Simulation summary

Task: estimate the r2SCAN meta-GGA result for ZnAgCa3 (space group P21/m, #11).
Answer: shear elastic modulus 12.6 GPa, Young's modulus 33.3 GPa, Poisson's ratio σ 0.32, crystal density 3.34 g/cm^3, inverse volume compressibility 30.2 GPa and universal anisotropy index A^U 1.2

Task: estimate the r2SCAN meta-GGA result for ScPd5Pt6 (space group Immm).
Answer: shear elastic modulus 69.5 GPa, Young's modulus 188 GPa, Poisson's ratio σ 0.35, crystal density 15.8 g/cm^3, inverse volume compressibility 215 GPa and universal anisotropy index A^U 0.77

Q: What does r2SCAN+rVV10 give for Tm2(C2O4)3·6H2O (space group P-1)?
A: The shear elastic modulus is 17.4 GPa, the Young's modulus is 45.6 GPa, the Poisson's ratio σ is 0.31, the crystal density is 3.32 g/cm^3, the inverse volume compressibility is 33.2 GPa and the universal anisotropy index A^U is 3.1.

Q: What does r2SCAN meta-GGA give for Al7Zn5La (space group Imm2, #44)?
A: The shear elastic modulus is 29.8 GPa, the Young's modulus is 79.9 GPa, the Poisson's ratio σ is 0.34, the crystal density is 4.97 g/cm^3, the inverse volume compressibility is 83.5 GPa and the universal anisotropy index A^U is 0.14.

Task: estimate the r2SCAN meta-GGA result for Ir4Co (space group R-3m, #166).
Answer: shear elastic modulus 204 GPa, Young's modulus 508 GPa, Poisson's ratio σ 0.25, crystal density 20.1 g/cm^3, inverse volume compressibility 336 GPa and universal anisotropy index A^U 0.34

Task: estimate the r2SCAN meta-GGA result for Mn3MoSc2 (space group C2/m, #12).
Answer: shear elastic modulus 47.4 GPa, Young's modulus 118 GPa, Poisson's ratio σ 0.24, crystal density 5.73 g/cm^3, inverse volume compressibility 76.2 GPa and universal anisotropy index A^U 0.16

Task: estimate the r2SCAN meta-GGA result for AlIrMg (space group P-62m, #189).
Answer: shear elastic modulus 42.1 GPa, Young's modulus 114 GPa, Poisson's ratio σ 0.35, crystal density 8.30 g/cm^3, inverse volume compressibility 131 GPa and universal anisotropy index A^U 0.22

Task: estimate the r2SCAN meta-GGA result for In3AuCa2 (space group Pmm2, #25).
Answer: shear elastic modulus 31.2 GPa, Young's modulus 77.0 GPa, Poisson's ratio σ 0.24, crystal density 6.74 g/cm^3, inverse volume compressibility 44.0 GPa and universal anisotropy index A^U 0.59

Q: What does r2SCAN meta-GGA give for PtCaGe2 (space group Immm, #71)?
A: The shear elastic modulus is 45.6 GPa, the Young's modulus is 119 GPa, the Poisson's ratio σ is 0.30, the crystal density is 8.02 g/cm^3, the inverse volume compressibility is 99.0 GPa and the universal anisotropy index A^U is 0.82.

Q: What does r2SCAN meta-GGA give for RhSc3Si3 (space group C2/m, #12)?
A: The shear elastic modulus is 77.0 GPa, the Young's modulus is 191 GPa, the Poisson's ratio σ is 0.24, the crystal density is 4.40 g/cm^3, the inverse volume compressibility is 122 GPa and the universal anisotropy index A^U is 0.13.

Task: estimate the r2SCAN meta-GGA result for Pd6S (space group P-31c).
Answer: shear elastic modulus 31.7 GPa, Young's modulus 89.0 GPa, Poisson's ratio σ 0.40, crystal density 10.4 g/cm^3, inverse volume compressibility 152 GPa and universal anisotropy index A^U 2.8

Task: estimate the r2SCAN meta-GGA result for Sr3Rh7Ga2 (space group R-3m).
Answer: shear elastic modulus 54.3 GPa, Young's modulus 142 GPa, Poisson's ratio σ 0.31, crystal density 8.53 g/cm^3, inverse volume compressibility 125 GPa and universal anisotropy index A^U 0.19

Q: What does r2SCAN meta-GGA give for Ir2LaSrGe4 (space group Amm2, #38)?
A: The shear elastic modulus is 38.6 GPa, the Young's modulus is 103 GPa, the Poisson's ratio σ is 0.33, the crystal density is 8.88 g/cm^3, the inverse volume compressibility is 102 GPa and the universal anisotropy index A^U is 0.25.

Q: What does r2SCAN meta-GGA give for PtY3N (space group Cmcm, #63)?
A: The shear elastic modulus is 32.5 GPa, the Young's modulus is 88.3 GPa, the Poisson's ratio σ is 0.36, the crystal density is 7.61 g/cm^3, the inverse volume compressibility is 104 GPa and the universal anisotropy index A^U is 4.0.

Q: What does r2SCAN meta-GGA give for NiCaSi2 (space group Cmcm, #63)?
A: The shear elastic modulus is 59.0 GPa, the Young's modulus is 148 GPa, the Poisson's ratio σ is 0.26, the crystal density is 3.86 g/cm^3, the inverse volume compressibility is 100 GPa and the universal anisotropy index A^U is 0.31.

Q: What does r2SCAN+rVV10 give for Sb4SiTe7 (space group P-3m1, #164)?
A: The shear elastic modulus is 23.2 GPa, the Young's modulus is 56.7 GPa, the Poisson's ratio σ is 0.22, the crystal density is 6.23 g/cm^3, the inverse volume compressibility is 31.7 GPa and the universal anisotropy index A^U is 1.4.